Computed values

NaAlSTe in No. 24 by DFT-r2SCAN → static dielectric constant 8